Compound	Symmetry	System	Method	Remark	Result
SC16 GaAs	-	magnesium dopant on a gallium site, 1 in 16	BEEF-vdW	doubtful: it includes the strain energy of another functional's geometry	energy of substitution -0.13 eV
Nb2CrRu	P4/mmm	-	r²SCAN	-	enthalpy of formation -0.16 eV/atom